Computed values

DFT (r2SCAN) predicts that polar orthorhombic (Pca21) Hf0.5Zr0.5O2 with Al on 6.25% of the cation sites and Ta on 6.25% of the cation sites ((001) film at 0% biaxial strain, one quasi-random Hf14Zr14Al2Ta2O64 cell, uniform polarization reversal through the tetragonal structure) (remark: the same calculation in r2SCAN+rVV10 missed its lab check; the tetragonal structure is distorted; real films switch at far lower fields) has an intrinsic coercive field for forward switching, from the steepest slope of the energy path of 9.5 MV/cm and a theoretical intrinsic coercivity from the steepest slope of the polarization-reversal path, backward of 10.8 MV/cm.
r²SCAN+rVV10 predicts that polar orthorhombic (Pca21) ZrO2 with N on 3.12% of the anion sites and compensating vacancies on 1.56% of the O sites ((001) film at -2% biaxial strain, Zr32O61N2 cell, uniform polarization reversal through the tetragonal structure) (remark: this method missed its lab check; real films switch at far lower fields) has an intrinsic coercive field for forward switching, from the steepest slope of the energy path of 8.8 MV/cm and a theoretical intrinsic coercivity from the steepest slope of the polarization-reversal path, backward of 6.9 MV/cm.
DFT-PBEsol gives Y,Gd-codoped polar orthorhombic (Pca2_1) HfO<sub>2</sub> with Y on 6.25% and Gd on 6.25% of the cation sites and compensating vacancies on 3.12% of the O sites (cell relaxed to zero stress, single Hf<sub>28</sub>Y<sub>2</sub>Gd<sub>2</sub>O<sub>62</sub> SQS, all units switched together via the tetragonal structure) (remark: the same calculation in r2SCAN+rVV10 missed its lab check; real films switch at far lower fields) an intrinsic coercive field for forward switching, from the steepest slope of the energy path of 8.8 MV/cm and a theoretical intrinsic coercivity from the steepest slope of the polarization-reversal path, backward of 2.7 MV/cm.
DFT (LDA) gives wurtzite ZnO with 4.17% Li and 4.17% Al on the cation sublattice (σ = 0, Zn<sub>44</sub>Li<sub>2</sub>Al<sub>2</sub>O<sub>48</sub> SQS (one configuration), homogeneous P reversal, wurtzite → h-BN-like → inverted wurtzite) (remark: the same calculation in r2SCAN+rVV10 missed its lab check; real films switch at far lower fields) an intrinsic coercive field for forward switching, from the steepest slope of the energy path of 19.4 MV/cm and a theoretical intrinsic coercivity from the steepest slope of the polarization-reversal path, backward of 18.9 MV/cm.
DFT-PBEsol predicts that V- and N-doped o-ZrO<sub>2</sub> (Pca2₁), V on 12.5% of cation sites and N on 6.25% of anion sites (zero stress, single Zr<sub>28</sub>V<sub>4</sub>O<sub>60</sub>N<sub>4</sub> SQS cell, homogeneous polarization switching with polar and spacer layers interchanged) (remark: the same calculation in r2SCAN+rVV10 missed its lab check; the polar phase is strongly distorted; a more distorted form of the stress-free polar phase is lower; real films switch at far lower fields) has an intrinsic coercive field for forward switching, from the steepest slope of the energy path of 6.6 MV/cm and a theoretical intrinsic coercivity from the steepest slope of the polarization-reversal path, backward of 2.2 MV/cm.
DFT-PBEsol gives wurtzite Zn<sub>0.67</sub>Mg<sub>0.33</sub>O doped with Li on 4.17% of cation sites and charge-compensated by vacancies on 2.08% of the O sites (σ = 0, Zn<sub>30</sub>Mg<sub>16</sub>Li<sub>2</sub>O<sub>47</sub> SQS (one configuration), homogeneous P reversal, wurtzite → h-BN-like → inverted wurtzite) (remark: the same calculation in r2SCAN+rVV10 missed its lab check; real films switch at far lower fields) an intrinsic coercive field for forward switching, from the steepest slope of the energy path of 10.8 MV/cm and a theoretical intrinsic coercivity from the steepest slope of the polarization-reversal path, backward of 10.0 MV/cm.
DFT (LDA) gives wurtzite GaN with 4.17% Be and 4.17% Si on the cation sublattice (σ = 0, Ga<sub>44</sub>Be<sub>2</sub>Si<sub>2</sub>N<sub>48</sub> SQS (one configuration), homogeneous P reversal, wurtzite → h-BN-like → inverted wurtzite) (remark: the same calculation in r2SCAN+rVV10 missed its lab check; real films switch at far lower fields) an intrinsic coercive field for forward switching, from the steepest slope of the energy path of 39.3 MV/cm and a theoretical intrinsic coercivity from the steepest slope of the polarization-reversal path, backward of 39.4 MV/cm.
DFT-PBEsol predicts that Mg-substituted wurtzite ZnS (33.3% cation-site substitution) (σ = 0, Zn<sub>32</sub>Mg<sub>16</sub>S<sub>48</sub> SQS (one configuration), homogeneous P reversal, wurtzite → h-BN-like → inverted wurtzite) (remark: the same calculation in r2SCAN+rVV10 missed its lab check; real films switch at far lower fields) has an intrinsic coercive field for forward switching, from the steepest slope of the energy path of 30.0 MV/cm and a theoretical intrinsic coercivity from the steepest slope of the polarization-reversal path, backward of 30.1 MV/cm.
DFT-PBEsol gives wurtzite AlN with 8.33% Mg and 8.33% Ti on the cation sublattice ((0001) thin film, in-plane biaxial strain -2%, one Al<sub>40</sub>Mg<sub>4</sub>Ti<sub>4</sub>N<sub>48</sub> quasirandom supercell, homogeneous ferroelectric switching along the path through the planar h-BN-like configuration) (remark: the same calculation in r2SCAN+rVV10 missed its lab check; real films switch at far lower fields) an intrinsic coercive field for forward switching, from the steepest slope of the energy path of 36.4 MV/cm and a theoretical intrinsic coercivity from the steepest slope of the polarization-reversal path, backward of 35.1 MV/cm.
DFT-PBEsol gives 6.25 cat% Y-doped polar orthorhombic HfO<sub>2</sub> (Pca21) with charge-compensating vacancies on 1.56% of the oxygen sites and dopants sequentially filling neighboring cation layers perpendicular to the c axis (unstressed, Hf<sub>30</sub>Y<sub>2</sub>O<sub>63</sub> simulation cell, uniform polarization switching through a tetragonal intermediate structure) (remark: the same calculation in r2SCAN+rVV10 missed its lab check; real films switch at far lower fields) an intrinsic coercive field for forward switching, from the steepest slope of the energy path of 14.8 MV/cm and a theoretical intrinsic coercivity from the steepest slope of the polarization-reversal path, backward of 13.3 MV/cm.
DFT (r2SCAN) predicts that Y,W-codoped polar orthorhombic ZrO<sub>2</sub> (Pca2₁) with 12.5% Y and 6.25% W on the cation sites (0 GPa, one Zr<sub>26</sub>Y<sub>4</sub>W<sub>2</sub>O<sub>64</sub> quasirandom supercell, spatially uniform +P to −P switching, cross-plane oxygen motion through Pbcm) (remark: the same calculation in r2SCAN+rVV10 missed its lab check; real films switch at far lower fields) has an intrinsic coercive field for forward switching, from the steepest slope of the energy path of 16.2 MV/cm and a theoretical intrinsic coercivity from the steepest slope of the polarization-reversal path, backward of 18.3 MV/cm.
DFT (r2SCAN) predicts that scandium-doped Hf<sub>0.5</sub>Zr<sub>0.5</sub>O<sub>2</sub> in the polar Pca2_1 phase, Sc on 12.5% of cation sites with compensating V_O on 3.12% of O sites ((001) epitaxial film, biaxial strain of +2%, alloy modelled by one Hf<sub>14</sub>Zr<sub>14</sub>Sc<sub>4</sub>O<sub>62</sub> SQS, spatially uniform switching via a tetragonal structure) (remark: the same calculation in r2SCAN+rVV10 missed its lab check; the tetragonal structure is distorted; real films switch at far lower fields) has an intrinsic coercive field for forward switching, from the steepest slope of the energy path of 6.6 MV/cm and a theoretical intrinsic coercivity from the steepest slope of the polarization-reversal path, backward of 10.4 MV/cm.